DFT results

hydroxylated m-HfO₂(1̄11) with terminal and bridging OH coverages of 2.3 and 2.3 nm⁻², O atom (in HOZn; bonded to H and Zn, and to Hf of the surface) of the adsorbed product of the step O-ZnEt* + H2O → O-Zn(OH)* + C2H6 (earlier: ZnEt2 binds at O-H and loses Et as C2H6), θ = 0.76 nm⁻² / PBEsol ΔSCF on r2SCAN+rVV10 geometries (remark: its lab check passed, but had no case like this; the product may have lower forms) / core-level O 1s binding energy (from the vacuum level of the adsorbate-free surface, calibrated to one measured line): 536.86 eV / core-level O 1s binding-energy shift (relative to the substrate's own line): 1.51 eV